Calculated properties

Within PBEsol, Sr<sub>2</sub>SnTiO<sub>6</sub> (No. 87) ((100) in-plane biaxial strain of -1.5%, no out-of-plane cell relaxation) (remark: without LO-TO splitting) is found to have a top zone-centre optical mode of 823 cm^-1.
Within SevenNet-l3i5 (machine-learned potential), TlBiSe<sub>2</sub> (No. 166) ((0001) in-plane biaxial strain of +2%, no out-of-plane cell relaxation) (remark: without LO-TO splitting) is found to have a top zone-centre optical mode of 132 cm^-1.